Computed values

K6OBr3 (space group R-3c) was studied in r2SCAN+rVV10, where its magnitude of e²qQ/h at the O site equals 0.114 MHz, its maximum oxygen nuclear quadrupole resonance (NQR) frequency equals 0.034 MHz, its V_zz(Br) equals -0.85 ×10²¹ V/m², its η of the EFG at Br equals 0.53, its magnitude of e²qQ/h at the Br site equals 6.36 MHz and its maximum bromine nuclear quadrupole resonance (NQR) frequency equals 3.33 MHz.